Calculations on the La-Pt-Cu-Al compound La2PtCu3Al4 (P-4m2, #115) with r2SCAN meta-GGA yield a field gradient Vzz (Pt) of -7.24 ×10²¹ V/m² and a field gradient's asymmetry (Pt) of 0.00.

With r2SCAN meta-GGA, we obtain for the Nb-Rh-Pt compound Nb2RhPt (I4/mmm, #139) a field gradient Vzz (Nb) of -0.92 ×10²¹ V/m², a quadrupole coupling size (Nb) of 7.10 MHz, a highest NQR line (Nb) of 1.18 MHz, a field gradient Vzz (Pt) of -2.60 ×10²¹ V/m² and a field gradient's asymmetry (Pt) of 0.00.

Calculations on the Zr-Ir-Bi compound Zr5Ir2Bi2 (Cmce, #64) with r2SCAN meta-GGA yield a field gradient Vzz (Ir) of -14.3 ×10²¹ V/m², a field gradient's asymmetry (Ir) of 0.70, a quadrupole coupling size (Ir) of 282 MHz and a highest NQR line (Ir) of 152 MHz.

Calculations on LaAuAs (P63/mmc) with r2SCAN meta-GGA yield a field gradient Vzz (Au) of -5.21 ×10²¹ V/m², a field gradient's asymmetry (Au) of 0.00, a quadrupole coupling size (Au) of 68.9 MHz and a highest NQR line (Au) of 34.5 MHz.

Calculations on the tantalum gold sulfide Ta14AuS2 (R-3, #148) with r2SCAN meta-GGA yield a field gradient Vzz (Au) of 8.40 ×10²¹ V/m², a field gradient's asymmetry (Au) of 0.00, a quadrupole coupling size (Au) of 111 MHz and a highest NQR line (Au) of 55.6 MHz.

Calculations on BaSr3Ag (Pm-3m) with r2SCAN meta-GGA yield a field gradient Vzz (Sr) of -7.31 ×10²¹ V/m², a quadrupole coupling size (Sr) of 53.9 MHz and a highest NQR line (Sr) of 8.99 MHz.

With r2SCAN meta-GGA, we obtain for the Ca-Y-Au-In compound CaYAuIn (P4mm, #99) a field gradient Vzz (Au) of 3.85 ×10²¹ V/m², a field gradient's asymmetry (Au) of 0.00, a quadrupole coupling size (Au) of 50.9 MHz and a highest NQR line (Au) of 25.4 MHz.

With r2SCAN meta-GGA, we obtain for the Co-Au-Al compound Co4AuAl5 (P4/mmm, #123) a field gradient Vzz (Au) of 5.00 ×10²¹ V/m², a field gradient's asymmetry (Au) of 0.65, a quadrupole coupling size (Au) of 66.1 MHz and a highest NQR line (Au) of 35.3 MHz.

With r2SCAN meta-GGA, we obtain for the La-Ir-Au-Sn compound LaIrAuSn2 (P4/nmm, #129) a field gradient Vzz (Au) of -8.31 ×10²¹ V/m² and a field gradient's asymmetry (Au) of 0.00.

With r2SCAN meta-GGA, we obtain for the Mn-Ni-Pt compound MnNi4Pt (Cmmm, #65) a field gradient Vzz (Pt) of -2.60 ×10²¹ V/m² and a field gradient's asymmetry (Pt) of 0.80.

With r2SCAN meta-GGA, we obtain for the Nb-Pt-Be compound Nb2PtBe2 (P4/mbm, #127) a field gradient Vzz (Pt) of 7.11 ×10²¹ V/m² and a field gradient's asymmetry (Pt) of 0.00.

With r2SCAN meta-GGA, we obtain for the Hf-Au-Al compound Hf6AuAl2 (P-62m, #189) a field gradient Vzz (Au) of 44.1 ×10²¹ V/m², a field gradient's asymmetry (Au) of 0.00, a quadrupole coupling size (Au) of 583 MHz and a highest NQR line (Au) of 292 MHz.